Relaxed structures from a DFT study of AlH(CH3)2 adsorbed on Al-terminated γ-TiAl(110) precovered with 8.8 Cl per nm²

They can include metastable forms and reference structures, such as a clean host or a free molecule. Learned potentials proposed many of the starting structures, and made any amorphous part.

A slab (Al49C2Cl12H7Ti36), relaxed in rev-vdW-DF2 with the first 48 atoms held:
106
Lattice="12.1905 0 0 -4.0635 11.2331 0 0 0 27.5" pbc="T T F"
Al 0 1.404 6
Al 4.064 1.404 6
Al 8.127 1.404 6
Al 0 4.212 6
Al 4.064 4.212 6
Al 8.127 4.212 6
Al 0 7.021 6
Al 4.064 7.021 6
Al 8.127 7.021 6
Al 0 9.829 6
Al 4.064 9.829 6
Al 8.127 9.829 6
Ti 2.032 0 7.404
Ti 6.095 0 7.404
Ti 10.159 0 7.404
Ti 2.032 2.808 7.404
Ti 6.095 2.808 7.404
Ti 10.159 2.808 7.404
Ti -2.032 5.617 7.404
Ti 2.032 5.617 7.404
Ti 6.095 5.617 7.404
Ti -2.032 8.425 7.404
Ti 2.032 8.425 7.404
Ti 6.095 8.425 7.404
Al 0 1.404 8.808
Al 4.064 1.404 8.808
Al 8.127 1.404 8.808
Al 0 4.212 8.808
Al 4.064 4.212 8.808
Al 8.127 4.212 8.808
Al 0 7.021 8.808
Al 4.064 7.021 8.808
Al 8.127 7.021 8.808
Al 0 9.829 8.808
Al 4.064 9.829 8.808
Al 8.127 9.829 8.808
Ti 2.032 0 10.212
Ti 6.095 0 10.212
Ti 10.159 0 10.212
Ti 2.032 2.808 10.212
Ti 6.095 2.808 10.212
Ti 10.159 2.808 10.212
Ti -2.032 5.617 10.212
Ti 2.032 5.617 10.212
Ti 6.095 5.617 10.212
Ti -2.032 8.425 10.212
Ti 2.032 8.425 10.212
Ti 6.095 8.425 10.212
Al 8.128 1.426 11.576
Al 8.112 4.251 11.622
Al 0.033 6.99 11.649
Al 4.056 6.992 11.583
Al 8.131 7.051 11.599
Al 4.069 9.823 11.554
Al -0.002 1.406 11.691
Al 4.062 1.403 11.681
Al -0.041 4.212 11.675
Al 4.057 4.189 11.659
Al 0.005 9.825 11.652
Al 8.154 9.831 11.702
Ti 5.99 8.46 12.905
Ti 2.147 11.193 12.927
Ti 2.071 0.011 13.03
Ti 10.079 0.012 13.001
Ti 6.159 2.814 12.999
Ti 1.953 2.87 13.039
Ti 2.072 5.614 12.996
Ti 10.091 5.613 13.045
Ti -1.866 8.342 13.044
Ti 2.071 8.421 13.043
Ti 10.052 2.82 13.098
Ti 6.047 5.651 13.153
Al 8.007 7.098 14.229
Al 4.055 7.06 14.278
Al 7.975 1.376 14.428
Al 4.185 9.824 14.409
Al 4.313 4.072 14.483
Al 8.07 4.208 14.489
Al 4.701 1.307 14.614
H 6.805 5.856 14.768
Al 7.485 9.939 14.843
Cl 2.28 1.484 15.018
Cl 1.26 4.41 15.024
Cl -2.182 9.77 14.973
Cl -1.219 6.789 15.112
Al -1.153 3.992 15.192
Al 1.156 7.27 15.202
Al 10.549 1.318 15.315
Al 1.621 9.954 15.263
Al 5.554 5.557 16.224
Cl 7.819 8.056 16.328
H 3.451 3.156 16.445
Cl 8.666 1.435 16.705
C 4.064 4.047 16.654
Cl 3.5 9.614 16.668
Cl 4.691 0.176 16.759
Cl 11.795 0.158 16.826
Cl 7.513 4.512 16.829
H 3.373 4.746 17.151
Cl -1.164 4.123 17.335
Cl 1.303 6.918 17.322
H 4.793 3.663 17.393
C 5.087 6.725 17.733
H 4.007 6.916 17.784
H 5.612 7.684 17.767
H 5.368 6.149 18.634

A slab (Al49C2Cl12H7Ti36), relaxed in rev-vdW-DF2 with the first 48 atoms held:
106
Lattice="12.1905 0 0 -4.0635 11.2331 0 0 0 27.5" pbc="T T F"
Al 0 1.404 6
Al 4.064 1.404 6
Al 8.127 1.404 6
Al 0 4.212 6
Al 4.064 4.212 6
Al 8.127 4.212 6
Al 0 7.021 6
Al 4.064 7.021 6
Al 8.127 7.021 6
Al 0 9.829 6
Al 4.064 9.829 6
Al 8.127 9.829 6
Ti 2.032 0 7.404
Ti 6.095 0 7.404
Ti 10.159 0 7.404
Ti 2.032 2.808 7.404
Ti 6.095 2.808 7.404
Ti 10.159 2.808 7.404
Ti -2.032 5.617 7.404
Ti 2.032 5.617 7.404
Ti 6.095 5.617 7.404
Ti -2.032 8.425 7.404
Ti 2.032 8.425 7.404
Ti 6.095 8.425 7.404
Al 0 1.404 8.808
Al 4.064 1.404 8.808
Al 8.127 1.404 8.808
Al 0 4.212 8.808
Al 4.064 4.212 8.808
Al 8.127 4.212 8.808
Al 0 7.021 8.808
Al 4.064 7.021 8.808
Al 8.127 7.021 8.808
Al 0 9.829 8.808
Al 4.064 9.829 8.808
Al 8.127 9.829 8.808
Ti 2.032 0 10.212
Ti 6.095 0 10.212
Ti 10.159 0 10.212
Ti 2.032 2.808 10.212
Ti 6.095 2.808 10.212
Ti 10.159 2.808 10.212
Ti -2.032 5.617 10.212
Ti 2.032 5.617 10.212
Ti 6.095 5.617 10.212
Ti -2.032 8.425 10.212
Ti 2.032 8.425 10.212
Ti 6.095 8.425 10.212
Al 4.089 9.821 11.549
Al 8.131 1.413 11.573
Al 4.067 4.166 11.633
Al 8.117 4.223 11.575
Al 4.082 6.999 11.56
Al 8.136 7.066 11.621
Al -0.014 1.424 11.708
Al 4.053 1.382 11.687
Al -0.042 4.23 11.709
Al 0.013 7.012 11.719
Al -0.012 9.814 11.702
Al 8.126 9.859 11.688
Ti 6.099 5.634 12.929
Ti 6.014 8.43 12.934
Ti 2.156 11.193 12.929
Ti 6.138 2.779 12.981
Ti 1.993 2.869 13.044
Ti 2.175 5.603 13.004
Ti 10.026 5.61 12.995
Ti -2.044 8.425 13.023
Ti 2.176 8.424 12.994
Ti 5.99 11.231 13.038
Ti 2.024 0.034 13.054
Ti 10.025 2.829 13.088
Al 7.951 1.384 14.447
Al 7.989 4.196 14.408
Al 4.119 6.989 14.414
Al 4.168 9.804 14.414
Al 4.694 1.335 14.642
Al 4.615 4.189 14.595
Al 0.582 7.348 14.582
Al 7.352 10.018 14.909
Cl 2.313 1.509 15.043
Cl 1.312 4.454 15.033
Cl -2.44 9.785 15.042
Al -1.111 3.957 15.141
Al 6.928 6.698 15.111
Cl -1.593 6.84 15.133
Al 1.578 9.87 15.238
Al 10.523 1.341 15.333
H 4.332 6.94 16.146
Cl 7.716 5.138 16.63
Cl 7.21 8.399 16.636
Cl 4.608 0.057 16.722
Cl 8.567 1.547 16.711
Cl 3.395 9.576 16.722
Cl 11.797 0.436 16.934
Cl 4.169 4.117 16.896
H 1.354 6.951 16.872
Cl -1.126 4.237 17.28
Al 3.743 6.334 17.628
C 1.803 6.565 17.811
H 1.268 5.638 18.063
H 1.577 7.314 18.588
H 6.046 6.323 18.825
C 5.037 6.696 19.047
H 5.11 7.778 19.24
H 4.706 6.219 19.984

A slab (Al49C2Cl12H7Ti36), relaxed in rev-vdW-DF2 with the first 48 atoms held:
106
Lattice="12.1905 0 0 -4.0635 11.2331 0 0 0 27.5" pbc="T T F"
Al 0 1.404 6
Al 4.064 1.404 6
Al 8.127 1.404 6
Al 0 4.212 6
Al 4.064 4.212 6
Al 8.127 4.212 6
Al 0 7.021 6
Al 4.064 7.021 6
Al 8.127 7.021 6
Al 0 9.829 6
Al 4.064 9.829 6
Al 8.127 9.829 6
Ti 2.032 0 7.404
Ti 6.095 0 7.404
Ti 10.159 0 7.404
Ti 2.032 2.808 7.404
Ti 6.095 2.808 7.404
Ti 10.159 2.808 7.404
Ti -2.032 5.617 7.404
Ti 2.032 5.617 7.404
Ti 6.095 5.617 7.404
Ti -2.032 8.425 7.404
Ti 2.032 8.425 7.404
Ti 6.095 8.425 7.404
Al 0 1.404 8.808
Al 4.064 1.404 8.808
Al 8.127 1.404 8.808
Al 0 4.212 8.808
Al 4.064 4.212 8.808
Al 8.127 4.212 8.808
Al 0 7.021 8.808
Al 4.064 7.021 8.808
Al 8.127 7.021 8.808
Al 0 9.829 8.808
Al 4.064 9.829 8.808
Al 8.127 9.829 8.808
Ti 2.032 0 10.212
Ti 6.095 0 10.212
Ti 10.159 0 10.212
Ti 2.032 2.808 10.212
Ti 6.095 2.808 10.212
Ti 10.159 2.808 10.212
Ti -2.032 5.617 10.212
Ti 2.032 5.617 10.212
Ti 6.095 5.617 10.212
Ti -2.032 8.425 10.212
Ti 2.032 8.425 10.212
Ti 6.095 8.425 10.212
Al 8.116 1.427 11.57
Al 4.067 4.169 11.618
Al 8.103 4.229 11.579
Al 4.101 7.014 11.553
Al 8.135 7.057 11.641
Al 4.057 9.829 11.563
Al -0.002 1.436 11.696
Al 4.025 1.377 11.722
Al -0.019 4.239 11.706
Al 0.032 6.983 11.711
Al -0.001 9.812 11.74
Al 8.149 9.835 11.677
Ti 10.059 0.017 12.909
Ti 6.08 8.442 12.935
Ti 6.205 0.026 12.999
Ti 6.076 2.817 12.96
Ti 10.066 2.869 13.017
Ti 2.259 5.625 12.999
Ti 6.102 5.631 12.976
Ti 9.994 5.598 13.035
Ti 2.142 8.344 12.984
Ti 1.991 2.858 13.065
Ti -1.991 8.366 13.063
Ti -2.11 11.216 13.141
Al 8.11 1.421 14.428
Al 7.953 4.218 14.434
Al 4.226 7.037 14.436
Al 4.09 9.852 14.412
Al 11.462 1.347 14.727
Al 7.377 9.825 14.745
Al 0.876 9.858 14.731
Al 5.018 1.413 14.896
Al 4.899 4.273 14.888
Al 7.286 7.006 14.876
Cl 1.57 4.497 14.999
Cl -1.369 6.756 15.026
Cl 1.69 1.486 15.11
Al 1.177 7.175 15.098
Cl -2.399 9.671 15.111
Al -1.398 3.927 15.249
H 0.272 9.744 16.292
Cl 7.93 2.676 16.432
Cl 4.331 8.539 16.357
Cl 7.243 11.191 16.668
Cl 4.507 4.781 16.942
Cl 7.871 7.087 16.944
Cl 4.428 1.364 17.105
Cl 1.185 7.027 17.238
Cl -1.082 4.16 17.328
Al 0.426 10.351 17.915
H 2.988 10.668 17.955
H -2.133 10.512 18.176
H -1.552 8.893 18.626
C -1.324 9.97 18.689
C 2.228 10.291 18.656
H 2.527 9.28 18.968
H 2.259 10.945 19.544
H -1.353 10.254 19.752

A slab (Al49C2Cl12H7Ti36), relaxed in rev-vdW-DF2 with the first 48 atoms held:
106
Lattice="12.1905 0 0 -4.0635 11.2331 0 0 0 27.5" pbc="T T F"
Al 0 1.404 6
Al 4.064 1.404 6
Al 8.127 1.404 6
Al 0 4.212 6
Al 4.064 4.212 6
Al 8.127 4.212 6
Al 0 7.021 6
Al 4.064 7.021 6
Al 8.127 7.021 6
Al 0 9.829 6
Al 4.064 9.829 6
Al 8.127 9.829 6
Ti 2.032 0 7.404
Ti 6.095 0 7.404
Ti 10.159 0 7.404
Ti 2.032 2.808 7.404
Ti 6.095 2.808 7.404
Ti 10.159 2.808 7.404
Ti -2.032 5.617 7.404
Ti 2.032 5.617 7.404
Ti 6.095 5.617 7.404
Ti -2.032 8.425 7.404
Ti 2.032 8.425 7.404
Ti 6.095 8.425 7.404
Al 0 1.404 8.808
Al 4.064 1.404 8.808
Al 8.127 1.404 8.808
Al 0 4.212 8.808
Al 4.064 4.212 8.808
Al 8.127 4.212 8.808
Al 0 7.021 8.808
Al 4.064 7.021 8.808
Al 8.127 7.021 8.808
Al 0 9.829 8.808
Al 4.064 9.829 8.808
Al 8.127 9.829 8.808
Ti 2.032 0 10.212
Ti 6.095 0 10.212
Ti 10.159 0 10.212
Ti 2.032 2.808 10.212
Ti 6.095 2.808 10.212
Ti 10.159 2.808 10.212
Ti -2.032 5.617 10.212
Ti 2.032 5.617 10.212
Ti 6.095 5.617 10.212
Ti -2.032 8.425 10.212
Ti 2.032 8.425 10.212
Ti 6.095 8.425 10.212
Al 8.109 1.43 11.564
Al 8.101 4.246 11.619
Al 4.075 6.994 11.594
Al 4.067 9.811 11.554
Al 0.002 1.416 11.688
Al 4.053 1.395 11.677
Al -0.038 4.21 11.68
Al 4.065 4.199 11.658
Al 0.033 6.987 11.653
Al 8.135 7.047 11.662
Al -0.001 9.816 11.657
Al 8.152 9.844 11.692
Ti 10.042 0.043 12.929
Ti 2.136 11.186 12.92
Ti 2.059 0.003 13.04
Ti 6.13 2.801 12.99
Ti 1.978 2.866 13.04
Ti 2.084 5.616 12.996
Ti 10.08 5.593 13.024
Ti -1.886 8.335 13.031
Ti 2.083 8.409 13.04
Ti 6.039 8.475 12.964
Ti 10.034 2.822 13.1
Ti 6.095 5.644 13.169
Al 4.085 7.05 14.284
Al 7.962 1.358 14.41
Al 7.912 7.217 14.418
Al 4.186 9.828 14.397
Al 4.316 4.095 14.499
Al 8.042 4.141 14.504
Al 4.67 1.306 14.609
Al 7.525 9.926 14.664
H 6.909 5.734 14.772
Cl 2.241 1.47 15.031
Cl 1.251 4.403 15.008
Cl -1.207 6.76 15.046
Cl -2.207 9.735 14.983
Al -1.167 3.973 15.202
Al 1.165 7.26 15.192
Al 10.534 1.291 15.287
Al 1.618 9.947 15.255
Al 5.608 5.547 16.237
H 3.436 3.179 16.488
Cl 8.207 7.518 16.584
Cl 4.682 0.178 16.743
Cl 8.694 1.369 16.697
C 4.018 4.101 16.651
Cl 3.479 9.601 16.658
Cl 7.622 11.131 16.719
Cl 7.415 4.274 16.829
H 3.303 4.822 17.074
Cl -1.182 4.135 17.338
Cl 1.29 6.908 17.31
H 4.725 3.783 17.441
H 5.601 7.797 17.547
C 5.178 6.797 17.685
H 4.095 6.885 17.851
H 5.634 6.363 18.593

A slab (Al49C2Cl12H7Ti36), relaxed in rev-vdW-DF2 with the first 48 atoms held:
106
Lattice="12.1905 0 0 -4.0635 11.2331 0 0 0 27.5" pbc="T T F"
Al 0 1.404 6
Al 4.064 1.404 6
Al 8.127 1.404 6
Al 0 4.212 6
Al 4.064 4.212 6
Al 8.127 4.212 6
Al 0 7.021 6
Al 4.064 7.021 6
Al 8.127 7.021 6
Al 0 9.829 6
Al 4.064 9.829 6
Al 8.127 9.829 6
Ti 2.032 0 7.404
Ti 6.095 0 7.404
Ti 10.159 0 7.404
Ti 2.032 2.808 7.404
Ti 6.095 2.808 7.404
Ti 10.159 2.808 7.404
Ti -2.032 5.617 7.404
Ti 2.032 5.617 7.404
Ti 6.095 5.617 7.404
Ti -2.032 8.425 7.404
Ti 2.032 8.425 7.404
Ti 6.095 8.425 7.404
Al 0 1.404 8.808
Al 4.064 1.404 8.808
Al 8.127 1.404 8.808
Al 0 4.212 8.808
Al 4.064 4.212 8.808
Al 8.127 4.212 8.808
Al 0 7.021 8.808
Al 4.064 7.021 8.808
Al 8.127 7.021 8.808
Al 0 9.829 8.808
Al 4.064 9.829 8.808
Al 8.127 9.829 8.808
Ti 2.032 0 10.212
Ti 6.095 0 10.212
Ti 10.159 0 10.212
Ti 2.032 2.808 10.212
Ti 6.095 2.808 10.212
Ti 10.159 2.808 10.212
Ti -2.032 5.617 10.212
Ti 2.032 5.617 10.212
Ti 6.095 5.617 10.212
Ti -2.032 8.425 10.212
Ti 2.032 8.425 10.212
Ti 6.095 8.425 10.212
Al 8.111 1.423 11.566
Al 4.058 4.189 11.614
Al 8.107 4.244 11.58
Al 4.085 7.025 11.563
Al 4.052 9.824 11.568
Al 0.002 1.433 11.705
Al 4.032 1.36 11.704
Al 0.004 4.226 11.725
Al 0.03 6.985 11.707
Al 8.135 7.049 11.651
Al -0.007 9.801 11.726
Al 8.145 9.831 11.674
Ti 10.052 0.021 12.901
Ti 6.077 2.835 12.908
Ti 6.079 8.447 12.939
Ti 10.06 2.87 13.016
Ti 2.221 5.648 12.985
Ti 6.078 5.648 12.994
Ti 10.033 5.597 13.048
Ti 2.11 8.382 13.036
Ti 2.126 11.229 12.999
Ti 2.067 2.815 13.063
Ti -1.985 8.344 13.061
Ti -2.1 11.18 13.129
Al 8.073 1.427 14.399
Al 7.912 4.238 14.415
Al 4.212 7.08 14.425
Al 4.11 9.867 14.427
Al 11.433 1.347 14.734
Al 4.784 1.439 14.675
Al 7.37 9.82 14.746
Al 4.689 4.269 14.758
Al 7.238 7.017 14.909
Cl 2.018 4.352 14.993
Al 1.068 9.926 14.996
Cl 1.624 1.424 15.097
Cl -1.361 6.755 15.059
Cl -2.424 9.643 15.097
Al 1.182 7.209 15.16
Al 10.639 3.879 15.309
H 4.251 1.58 16.264
Cl 7.929 2.72 16.396
Cl 4.313 8.606 16.401
Cl 7.214 11.179 16.665
Cl 7.806 6.995 16.98
Cl 4.719 4.384 17.055
Cl 0.408 10.028 17.055
Cl 1.382 6.666 17.208
Cl -1.063 4.119 17.348
H 1.711 2.914 17.8
Al 4.206 2.2 17.89
H 6.478 1.057 18.36
H 1.879 1.23 18.359
C 2.325 2.237 18.412
C 5.742 1.625 18.947
H 6.266 2.482 19.398
H 2.242 2.576 19.457
H 5.396 0.971 19.763

A slab (Al49C2Cl12H7Ti36), relaxed in rev-vdW-DF2 with the first 48 atoms held:
106
Lattice="12.1905 0 0 -4.0635 11.2331 0 0 0 27.5" pbc="T T F"
Al 0 1.404 6
Al 4.064 1.404 6
Al 8.127 1.404 6
Al 0 4.212 6
Al 4.064 4.212 6
Al 8.127 4.212 6
Al 0 7.021 6
Al 4.064 7.021 6
Al 8.127 7.021 6
Al 0 9.829 6
Al 4.064 9.829 6
Al 8.127 9.829 6
Ti 2.032 0 7.404
Ti 6.095 0 7.404
Ti 10.159 0 7.404
Ti 2.032 2.808 7.404
Ti 6.095 2.808 7.404
Ti 10.159 2.808 7.404
Ti -2.032 5.617 7.404
Ti 2.032 5.617 7.404
Ti 6.095 5.617 7.404
Ti -2.032 8.425 7.404
Ti 2.032 8.425 7.404
Ti 6.095 8.425 7.404
Al 0 1.404 8.808
Al 4.064 1.404 8.808
Al 8.127 1.404 8.808
Al 0 4.212 8.808
Al 4.064 4.212 8.808
Al 8.127 4.212 8.808
Al 0 7.021 8.808
Al 4.064 7.021 8.808
Al 8.127 7.021 8.808
Al 0 9.829 8.808
Al 4.064 9.829 8.808
Al 8.127 9.829 8.808
Ti 2.032 0 10.212
Ti 6.095 0 10.212
Ti 10.159 0 10.212
Ti 2.032 2.808 10.212
Ti 6.095 2.808 10.212
Ti 10.159 2.808 10.212
Ti -2.032 5.617 10.212
Ti 2.032 5.617 10.212
Ti 6.095 5.617 10.212
Ti -2.032 8.425 10.212
Ti 2.032 8.425 10.212
Ti 6.095 8.425 10.212
Al 8.123 1.436 11.559
Al 4.064 4.172 11.633
Al 8.097 4.229 11.582
Al 4.093 7.002 11.571
Al 8.129 7.055 11.64
Al 4.064 9.809 11.554
Al 0 1.427 11.708
Al 4.04 1.39 11.691
Al -0.022 4.241 11.711
Al 0.029 6.99 11.711
Al 0.003 9.805 11.715
Al 8.148 9.839 11.687
Ti 6.214 0.017 12.903
Ti 10.04 0.002 12.902
Ti 6.085 8.428 12.947
Ti 6.086 2.808 12.97
Ti 10.066 2.876 13.025
Ti 2.223 5.62 13.025
Ti 6.094 5.618 13.007
Ti 9.989 5.603 13.026
Ti 2.136 8.356 13.011
Ti 1.999 2.848 13.052
Ti -2.001 8.376 13.057
Ti -2.042 11.217 13.097
Al 8.076 1.399 14.405
Al 4.11 9.851 14.4
Al 7.984 4.209 14.459
Al 4.204 7.041 14.453
Al 4.747 1.389 14.744
Al 7.425 9.845 14.704
Al 11.054 1.312 14.891
Al 4.924 4.229 14.923
Al 7.27 7.014 14.907
Al 1.136 9.903 14.867
Cl 1.479 4.42 15.021
Cl -1.398 6.795 15.012
Cl 2.342 1.459 15.06
Al 1.167 7.226 15.138
Cl -2.388 9.721 15.097
Al -1.198 3.992 15.175
Cl 7.866 2.655 16.399
Cl 4.319 8.611 16.385
Cl 11.433 0.041 16.73
Cl 0.724 11.128 16.712
Cl 4.547 4.75 17.028
Cl 7.846 7.059 16.971
Cl -1.123 4.191 17.284
Cl 1.155 7.08 17.256
H 2.891 2.123 17.688
H 5.976 2.01 18.751
Al 3.595 3.067 18.79
H 1.627 4.716 19.128
C 5.318 2.452 19.516
C 2.461 4.352 19.747
H 5.877 3.269 20
H 3.027 5.229 20.1
H 5.158 1.676 20.285
H 2.02 3.877 20.64

A slab (Al49C2Cl12H7Ti36), relaxed in rev-vdW-DF2 with the first 48 atoms held:
106
Lattice="12.1905 0 0 -4.0635 11.2331 0 0 0 27.5" pbc="T T F"
Al 0 1.404 6
Al 4.064 1.404 6
Al 8.127 1.404 6
Al 0 4.212 6
Al 4.064 4.212 6
Al 8.127 4.212 6
Al 0 7.021 6
Al 4.064 7.021 6
Al 8.127 7.021 6
Al 0 9.829 6
Al 4.064 9.829 6
Al 8.127 9.829 6
Ti 2.032 0 7.404
Ti 6.095 0 7.404
Ti 10.159 0 7.404
Ti 2.032 2.808 7.404
Ti 6.095 2.808 7.404
Ti 10.159 2.808 7.404
Ti -2.032 5.617 7.404
Ti 2.032 5.617 7.404
Ti 6.095 5.617 7.404
Ti -2.032 8.425 7.404
Ti 2.032 8.425 7.404
Ti 6.095 8.425 7.404
Al 0 1.404 8.808
Al 4.064 1.404 8.808
Al 8.127 1.404 8.808
Al 0 4.212 8.808
Al 4.064 4.212 8.808
Al 8.127 4.212 8.808
Al 0 7.021 8.808
Al 4.064 7.021 8.808
Al 8.127 7.021 8.808
Al 0 9.829 8.808
Al 4.064 9.829 8.808
Al 8.127 9.829 8.808
Ti 2.032 0 10.212
Ti 6.095 0 10.212
Ti 10.159 0 10.212
Ti 2.032 2.808 10.212
Ti 6.095 2.808 10.212
Ti 10.159 2.808 10.212
Ti -2.032 5.617 10.212
Ti 2.032 5.617 10.212
Ti 6.095 5.617 10.212
Ti -2.032 8.425 10.212
Ti 2.032 8.425 10.212
Ti 6.095 8.425 10.212
Al 8.119 1.411 11.562
Al 4.062 4.169 11.633
Al 8.116 4.221 11.564
Al 4.092 7.025 11.566
Al 8.139 7.065 11.628
Al 4.065 9.816 11.577
Al -0.002 1.439 11.685
Al 4.027 1.362 11.734
Al -0.021 4.247 11.698
Al 0.034 7.01 11.718
Al -0.006 9.812 11.744
Al 8.14 9.828 11.676
Ti 10.071 0.01 12.907
Ti 6.104 2.778 12.93
Ti 6.153 5.633 12.9
Ti 10.078 2.87 13.002
Ti 9.992 5.606 13.027
Ti 2.197 5.65 12.974
Ti 6.052 8.431 13.014
Ti 2.142 11.212 13.04
Ti 1.985 2.865 13.055
Ti -2.007 8.372 13.057
Ti 2.178 8.391 13.086
Ti -2.124 11.215 13.123
Al 8.131 1.433 14.386
Al 7.953 4.211 14.413
Al 4.221 6.987 14.405
Al 4.216 9.843 14.466
Al 11.483 1.356 14.705
Al 4.797 4.226 14.68
Al 7.419 9.817 14.745
Al 5.094 1.427 14.937
Al 7.293 6.994 14.879
Cl 1.56 4.495 14.982
Cl -1.36 6.772 15.027
Cl 1.721 1.485 15.1
Al 1.166 7.2 15.144
Cl -2.347 9.686 15.098
Al -1.397 3.928 15.238
Al 1.558 9.921 15.283
Cl 7.95 2.698 16.411
Cl 4.406 5.476 16.518
H 0.495 9.925 16.602
Cl 7.245 11.202 16.645
Cl 3.543 9.913 16.703
Cl 7.851 7.073 16.959
Cl 4.504 1.6 17.165
Cl -1.075 4.155 17.318
Cl 1.192 7.004 17.282
H -2.367 11.031 17.873
Al 0.181 10.658 18.148
H -2.02 9.345 18.309
C -1.721 10.39 18.489
H 2.507 11.102 19.204
C 1.632 10.479 19.437
H 1.973 9.434 19.508
H -1.94 10.616 19.545
H 1.261 10.774 20.432

A slab (Al49C2Cl12H7Ti36), relaxed in rev-vdW-DF2 with the first 48 atoms held:
106
Lattice="12.1905 0 0 -4.0635 11.2331 0 0 0 30" pbc="T T F"
Al 0 1.404 6
Al 4.064 1.404 6
Al 8.127 1.404 6
Al 0 4.212 6
Al 4.064 4.212 6
Al 8.127 4.212 6
Al 0 7.021 6
Al 4.064 7.021 6
Al 8.127 7.021 6
Al 0 9.829 6
Al 4.064 9.829 6
Al 8.127 9.829 6
Ti 2.032 0 7.404
Ti 6.095 0 7.404
Ti 10.159 0 7.404
Ti 2.032 2.808 7.404
Ti 6.095 2.808 7.404
Ti 10.159 2.808 7.404
Ti -2.032 5.617 7.404
Ti 2.032 5.617 7.404
Ti 6.095 5.617 7.404
Ti -2.032 8.425 7.404
Ti 2.032 8.425 7.404
Ti 6.095 8.425 7.404
Al 0 1.404 8.808
Al 4.064 1.404 8.808
Al 8.127 1.404 8.808
Al 0 4.212 8.808
Al 4.064 4.212 8.808
Al 8.127 4.212 8.808
Al 0 7.021 8.808
Al 4.064 7.021 8.808
Al 8.127 7.021 8.808
Al 0 9.829 8.808
Al 4.064 9.829 8.808
Al 8.127 9.829 8.808
Ti 2.032 0 10.212
Ti 6.095 0 10.212
Ti 10.159 0 10.212
Ti 2.032 2.808 10.212
Ti 6.095 2.808 10.212
Ti 10.159 2.808 10.212
Ti -2.032 5.617 10.212
Ti 2.032 5.617 10.212
Ti 6.095 5.617 10.212
Ti -2.032 8.425 10.212
Ti 2.032 8.425 10.212
Ti 6.095 8.425 10.212
Al 8.122 1.411 11.551
Al 4.055 4.176 11.629
Al 8.112 4.224 11.56
Al 4.081 7.01 11.597
Al 8.131 7.061 11.627
Al 4.062 9.807 11.573
Al -0.002 1.437 11.687
Al 4.026 1.368 11.689
Al -0.027 4.255 11.708
Al 0.03 7.012 11.721
Al -0.01 9.811 11.722
Al 8.137 9.829 11.676
Ti 10.07 0.001 12.898
Ti 6.121 2.756 12.888
Ti 10.078 2.886 13.002
Ti 6.16 5.617 12.954
Ti 9.979 5.618 13.022
Ti 6.079 8.419 13.004
Ti 2.144 11.22 12.989
Ti 1.993 2.872 13.062
Ti 2.193 5.627 13.051
Ti -2.008 8.386 13.051
Ti 2.144 8.426 13.107
Ti -2.075 11.206 13.075
Al 4.185 7.003 14.343
Al 8.118 1.401 14.37
Al 7.965 4.196 14.442
Al 4.265 9.849 14.434
Al 4.495 4.268 14.462
Al 7.425 9.847 14.722
Al 11.072 1.324 14.873
Al 4.779 1.423 14.905
Cl 2.296 1.454 15.033
Cl -1.411 6.816 15.021
Al 7.208 7.006 14.959
Cl 1.294 4.434 15.052
Cl -2.403 9.721 15.091
Al -1.19 4.008 15.171
Al 1.17 7.237 15.18
Al 1.72 9.916 15.337
Cl 7.909 2.616 16.368
Cl 4.454 3.305 16.522
Cl 11.429 0.06 16.736
Cl 3.673 9.837 16.717
Cl 0.527 11.143 16.821
Cl 7.703 6.994 17.046
Cl -1.232 4.201 17.294
Cl 1.192 7.063 17.309
H 3.568 5.722 18.906
H 5.337 5.553 19.018
H 4.565 7.153 19.153
C 4.469 6.089 19.43
Al 4.262 5.865 21.374
H 6.197 4.198 21.837
H 3.191 6.77 22.142
C 5.291 4.527 22.368
H 4.674 3.627 22.537
H 5.588 4.883 23.366
